First-principles data

1. WC (space group P63mc): PBE density 12.80 g/cm³, mean distance to the nearest neighbour 1.987 Å, lattice constant a 3.126 Å, lattice constant c 6.006 Å, mean distance from the C site to its 4 nearest neighbours 2.050 Å; vs observed: WC (P-6m2): density = 15.67 g/cm³
2. Lu2HgS4 (space group Fd-3m): PBE density 6.511 g/cm³, mean distance to the nearest neighbour 2.622 Å, lattice constant a 11.15 Å, mean distance from the Hg site to its 4 nearest neighbours 2.598 Å
3. Mn5SbFe2O12 (space group Cm): PBE+U lattice constant a 10.75 Å, lattice constant b 7.554 Å, lattice constant c 7.452 Å, β of the conventional cell 133.8 °
4. Zr2N2S (space group P63/mmc), -1.5% axial strain in the [1-100] direction: LDA lowest optical phonon at the zone centre (negative if imaginary) 74.41 cm⁻¹, mean electronic relative permittivity 9.840, long-wavelength refractive index (mean over directions) 3.137
5. ordered In0.5Ga0.5Se, freestanding sheet, biaxial strain ε∥ = +2%: MACE-MPA-0 (machine-learned potential) (remark: without LO-TO splitting) highest zone-center phonon frequency 241 cm-1
6. SiO2 (space group C2221), under biaxial strain of -4.5% in the (100) plane: GLLB-SC mean electron effective mass 0.57 m_e; vs observed: SiO2 (amorphous): electron mass = 0.5 m_e (film, tunnelling effective mass, thermally grown thin oxide, Fowler-Nordheim tunnelling)
7. K2PbZnAs2 (space group P-6m2): HSEsol calculated band gap 0.00 eV
8. ordered Mg0.5Zn0.5SnO3 (space group R3): PBE formation energy -1.77 eV/atom